Calculated properties

formula, symmetry, system, functional, theoretical Eg [eV], observed
monoclinic hafnium oxide, -, "(010) slab, film 7.8 angstroms in thickness", PBE0@PBE, 4.1, "bulk HfO2 (monoclinic, P21/c): band gap = 6.0 eV (approximate)"
SrAuSi3, I4mm, "(100) slab, film 6.6 angstroms in thickness", PBEsol, 0.0, "bulk SrAuSi3 (BaNiSn3 type, I4mm): band gap = 0 eV (a metal, no gap)"